First-principles data

According to r2SCAN+rVV10, monoclinic zinc hydrazinecarboxylate in Pc has a highest phonon frequency of 3481 cm-1, a highest longitudinal phonon frequency at gamma of 3481 cm-1, a mean phonon frequency of 1046 cm-1, a Debye temperature of the mean phonon frequency of 2006 K, a widest phonon gap of 1595 cm-1 and a zero point energy of 194.5 meV/atom.